Calculated properties

At the the study of a defect (r²SCAN, against HSE06's band edges, with one trapped carrier's self-interaction removed) level, a Na interstitial (Naᵢ) in orthorhombic perovskite BaTiO₃ shows a defect formation energy at mid-gap under the most favorable growth conditions of 1.86 eV and an interstitial formation energy at mid-gap (elemental reference) of 1.86 eV.

At the r²SCAN+U level, Ca16Cr15O42(SO6) in P-1 shows an enthalpy of formation of -2.60 eV atom⁻¹.

According to the study of adsorption in HSE06 (starting from r²SCAN's structures), a (10-10)-oriented La₃CdAlS₇ surface in No. 173 has a HSE06 adsorption energy of CO of -0.33 eV.

According to r²SCAN, BaSr₂In₆O₁₂ in No. 174 has an average volume per atom of 13.7 Å^3/atom.